Crystal; Symmetry; System; Method; Remark; Result; expt.
Ga; -; (010)-oriented slab, approximately 12 Å thick, with Hg on the outermost Ga sites; PBE; -; near-Fermi-level density of states (DOS, window half-width ≈ 0.2 eV) 0.549 states/eV per atom; -
GaBAs2; R3m; (11-20) surface, 14.9 Å film; PBE; doubtful: the gap is so narrow that the bands may be crossed or inverted; computed energy gap 0.1 eV; -
hexagonal InC; No. 194; (0001)-oriented surface, 10.0 Å slab; revPBE+D3(BJ); -; near-Fermi-level density of states (DOS, window half-width ≈ 0.2 eV) 0.476 states/eV per atom; -
wurtzite ZnSe; No. 186; (11-20)-oriented surface, 4.0 Å slab; r2SCAN; -; surface energy per unit area 0.3 J/m2; ZnSe (F-43m): surface energy = 0.6 J/m² ((110) face, fracture energy, fracture experiments)
SnPt2S2Te4; -; sheet; r2SCAN; -; E_vac − E_VBM 5.6 eV; -
bct C; No. 139; -; LDA; -; "cell length a 4.330 Å; lattice parameter c 2.484 Å"; -
MgGeO3; C2/m; neutral Ge-on-Mg antisite, 30-atom cell, from the pure elements; PBEsol; -; formation energy 4.4 eV; -
trigonal SnGe2SeTe2; No. 156; (11-20)-oriented surface, 8.3 Å slab; HSE06; -; E_vac − E_VBM 4.9 eV; -
wurtzite AlP; No. 186; (10-10)-oriented surface, 6.7 Å slab; HSE06@PBE; -; conduction band minimum below the vacuum level 3.7 eV; -
beta-PdCu; -; (110)-oriented surface, 10.7 Å slab; PBE; -; work function 5.0 eV; -
Ag3Cu4Al3; P3m1; Pt substituting for Cu (site 3 of 4), 25% Pt; PBEsol; -; near-Fermi-level density of states (DOS, window half-width ≈ 0.4 eV) 0.304 states/eV per atom; -
tetragonal ordered Sn0.5Si0.5O2; No. 113; (100)-oriented surface, 8.9 Å slab; HSE06@PBE; -; computed lowest direct bandgap 3.789 eV; -